According to PET-OMat-S (machine-learned potential), Hf6CN5 (C2/m) has a minimum optical phonon frequency ω_min at the Γ point (imaginary modes negative) of 103.6 cm-1. According to PET-MAD-S 1.6 (machine-learned potential), intermetallic RhCuAl2 (C2/m) has a minimum optical phonon frequency ω_min at the Γ point (imaginary modes negative) of 143.2 cm-1. According to PBEsol, ordered Ga0.4Al0.6As (Cm) (remark: doubtful: it relaxed to a cell whose proportions differ from the given one's by over 8%) has a minimum optical phonon frequency ω_min at the Γ point (imaginary modes negative) of 42.29 cm-1. According to MACE-MPA-0 (machine-learned potential), the magnesium cadmium zinc telluride MgCdZnTe3 (P3m1) has a minimum optical phonon frequency ω_min at the Γ point (imaginary modes negative) of 30.62 cm-1. According to PBE, ordered PdGe0.5Si0.5 (Pmc21) has a minimum optical phonon frequency ω_min at the Γ point (imaginary modes negative) of 84.74 cm-1. According to LDA, GeSb2Se2Te2 (R3m) has a minimum optical phonon frequency ω_min at the Γ point (imaginary modes negative) of 40.79 cm-1. According to PBE+D3, BiSbSeTe2 (R3m) has a minimum optical phonon frequency ω_min at the Γ point (imaginary modes negative) of 48.12 cm-1. At the PBE level, ordered InP0.6As0.4 (I-4m2) shows a minimum optical phonon frequency ω_min at the Γ point (imaginary modes negative) of 46.15 cm-1. At the SevenNet-l3i5 (machine-learned potential) level, PbSnSTe (R3m) shows a minimum optical phonon frequency ω_min at the Γ point (imaginary modes negative) of 17.97 cm-1. At the PBEsol level, LaSi2NbO8 (I-4m2) shows a minimum optical phonon frequency ω_min at the Γ point (imaginary modes negative) of 80.35 cm-1. At the PET-OMAD-S (machine-learned potential) level, Pb5S2Se3 (C2/m) shows a minimum optical phonon frequency ω_min at the Γ point (imaginary modes negative) of 34.12 cm-1. According to SevenNet-l3i5 (machine-learned potential), the scandium niobium silicide ScNbSi4 (Amm2) has a minimum optical phonon frequency ω_min at the Γ point (imaginary modes negative) of 135.8 cm-1. At the PBE level, the barium aluminum arsenide Ba2AlAs (Amm2) shows a minimum optical phonon frequency ω_min at the Γ point (imaginary modes negative) of 65.25 cm-1. At the LDA level, the zinc tin arsenide ZnSnAs2 (P3m1) shows a minimum optical phonon frequency ω_min at the Γ point (imaginary modes negative) of 41.21 cm-1. According to PBEsol, Al2Ga3AsSb4 (Imm2) has a minimum optical phonon frequency ω_min at the Γ point (imaginary modes negative) of 44.23 cm-1. According to PBE, Ga2AlPAs2 (P3m1) has a minimum optical phonon frequency ω_min at the Γ point (imaginary modes negative) of 62.01 cm-1.